Simulation summary

Bi1 O5 Sr1 V1 (space group P1̄)
functional: r2SCAN+U
ΔHf: -2.49 eV/atom

Al2 Ir3 Ti1 (space group P4/mmm)
functional: r²SCAN
ΔHf: -1.04 eV/atom

Au1 Ni1 Zr1 (space group I4mm)
functional: r²SCAN
ΔHf: -0.52 eV/atom

Ni25Si9 (space group P3), no spin
functional: r²SCAN
ΔHf: -0.44 eV/atom

O6 Sb2 Sn1 (space group Pnma), nonmagnetic calculation
functional: r²SCAN
ΔHf: -1.44 eV/atom

Ni5 Zn7 Zr1 (space group Imm2)
functional: r²SCAN
ΔHf: -0.26 eV/atom

parakeldyshite (Na₂ZrSi₂O₇)
functional: r²SCAN
ΔHf: -3.00 eV/atom
measured: formation enthalpy = -865.93 kcal/mol (298 K)

La1 N1 Ru1 Si1 (space group P4/nmm)
functional: r²SCAN
ΔHf: -0.75 eV/atom

Ge3 Se2 Te1 (space group Cm)
functional: r2SCAN+rVV10
ΔHf: -0.13 eV/atom

LiPd2Sn (space group Fm-3m)
functional: r²SCAN
ΔHf: -0.64 eV/atom

YBiTe3 (space group R3m)
functional: rev-vdW-DF2
ΔHf: -0.81 eV/atom

As31 Be8 Bi1 Cd8 Si16 (space group P1)
functional: r2SCANh
ΔHf: -0.20 eV/atom

B2 Ga2 O7 Sr1 (space group R3̄c)
functional: r2SCAN+rVV10
ΔHf: -2.55 eV/atom

NiAl3 (space group Pnma)
functional: r²SCAN
ΔHf: -0.41 eV/atom
measured: formation enthalpy = -36 kcal/mol (orthorhombic, 298 K)

Sr4As2O (space group I4/mmm)
functional: r2SCAN+rVV10
ΔHf: -1.88 eV/atom

CoRh2O4 (space group Fd-3m)
functional: HSE
ΔHf: -1.15 eV/atom

Ca3 O1 Zn1 (space group Pm3̄m)
functional: r2SCAN+rVV10
ΔHf: -1.35 eV/atom

ordered Bi₂Te₁.₅Se₁.₅ (space group Cm)
functional: optB86b-vdW
ΔHf: -0.32 eV/atom

Ga1 La1 Se2 (space group Pm)
functional: r2SCAN+rVV10
ΔHf: -1.61 eV/atom

tetragonal Ni₁₂P₅
functional: r²SCAN
ΔHf: -0.48 eV/atom

La1 Sb1 Sc1 (space group I4/mmm)
functional: r2SCAN+rVV10
ΔHf: -1.05 eV/atom

Al20 Fe1 O48 Y11 (space group F222)
functional: r²SCAN
ΔHf: -3.49 eV/atom

Sb1 Se3 Y1 (space group Pnma)
functional: r2SCAN+D4
ΔHf: -1.18 eV/atom

Yb2InGe2 (space group P4/mbm)
functional: r2SCAN+rVV10
ΔHf: -0.76 eV/atom